crystal  symmetry  case  method  remark  result
Pd12PtAu3  P4/mmm  -  r2SCAN+SOC  -  orbital magnetic moment of platinum with spins along c 0.208 Bohr magnetons; Pt orbital moment for magnetization along the a axis 0.248 Bohr magnetons
AgLaOS (001) (P4/nmm) on an indium disilicate (110) (C2/m) substrate  -  -  r2SCAN+rVV10  -  interfacial dipole 0.18 eV
GaRhCoY2  #44  -  r2SCAN+SOC  -  magneto-crystalline anisotropy energy density K_MCA 0.30 MJ/m³; magnetic anisotropy ΔE 0.18 meV per magnetic atom
Sn2AuHf6  #189  197Au nuclear gamma resonance (NGR) spectrum  r2SCAN  -  Au Mössbauer ΔEQ 2.91 mm/s; principal EFG component Vzz at the Au site 27.4 ×10²¹ V/m²; quadrupole asymmetry parameter for gold 0.00
HgAgRb2Br5  #36  -  r2SCAN+rVV10  -  principal EFG component Vzz at the Hg site -5.27 ×10²¹ V/m²; quadrupole asymmetry parameter for mercury 0.14; unsigned quadrupole coupling constant (QCC) of Hg 49.3 MHz; highest NQR transition frequency for Hg 24.8 MHz
SnCuSbSe3  #11  -  HSE06+SOC  -  thermopower of the undoped material at 300 K assuming DOS-proportional scattering -78 uV/K
Al8ZrC7  #166  negative charge carriers (e⁻)  r2SCAN+SOC  The undoped crystal's own electrons and holes change the coefficient by 10 μV/K or more up to 10²⁰ per cm³ at 300 K, up to 10²⁰ at 600 K and up to 10²⁰ at 900 K, and the second set's often at heavier doping and lower temperature too. Those values hang on the overlap, and on giving electrons and holes the same relaxation time. r2SCAN can close a real gap. HSE06 gives these bands a gap of 0.30 eV  maximum PF/τ at 300 K 8.0 ×10¹⁰ W/(m K² s); maximum PF/τ at 600 K 15 ×10¹⁰ W/(m K² s); maximum PF/τ at 900 K 20 ×10¹⁰ W/(m K² s)
BiNaRbF6  #163  -  r2SCAN  -  average volume per atom 20.1 A^3/atom
Ir2PdF9  #150  193Ir nuclear gamma resonance (NGR) spectrum  r2SCAN  -  Ir Mössbauer ΔEQ 2.45 mm/s; principal EFG component Vzz at the Ir site 15.9 ×10²¹ V/m²; quadrupole asymmetry parameter for iridium 0.00
AgPt3Pd2  #164  -  r2SCAN+SOC  -  magneto-crystalline anisotropy energy density K_MCA -2.51 MJ/m³; magnetic anisotropy ΔE -0.48 meV per magnetic atom
P63/mmc MoS2(0001) on R3c BiAlO3(11-20)  -  -  r2SCAN+rVV10 with HSE06 band edges  -  valence band offset of MoS2 with respect to BiAlO3 0.57 eV; conduction band offset of MoS2 with respect to BiAlO3 -1.54 eV
IrLaSbO  #129  193Ir nuclear gamma resonance (NGR) spectrum  r2SCAN  -  Ir Mössbauer ΔEQ 0.83 mm/s; principal EFG component Vzz at the Ir site 5.38 ×10²¹ V/m²; quadrupole asymmetry parameter for iridium 0.00
Pt2Ni6Sb  #2  -  r2SCAN+SOC  -  magneto-crystalline anisotropy energy density K_MCA 0.51 MJ/m³; magnetic anisotropy ΔE 0.091 meV per magnetic atom; anisotropy field 3.6 T; hardness parameter κ 2.23; theoretical limit of the magnetic energy product (BH)_max 26 kJ/m³
Bi2Sr5O2  #123  -  HSE06+SOC  -  S (undoped, 300 K) 34 uV/K
PtRh2Co2  #12  -  r2SCAN+SOC  -  orbital magnetic moment of cobalt with spins along [1 0 0.06] 0.088 Bohr magnetons; orbital magnetic moment of rhodium with spins along [1 0 0.06] 0.064 Bohr magnetons; orbital magnetic moment of platinum with spins along [1 0 0.06] 0.042 Bohr magnetons; m_orb(Co) for M ∥ b 0.088 Bohr magnetons; m_orb(Rh) for M ∥ b 0.054 Bohr magnetons; m_orb(Pt) for M ∥ b 0.087 Bohr magnetons
inverse perovskite Ba3SiO  -  -  r2SCAN+SOC  The undoped crystal's own electrons and holes change the coefficient by 10 μV/K or more up to 10¹⁹ per cm³ at 600 K and up to 10²⁰ at 900 K, and the second set's often at heavier doping and lower temperature too. Those values hang on the gap, and on giving electrons and holes the same relaxation time. r2SCAN usually makes a gap too narrow  S (undoped, 900 K) -15 uV/K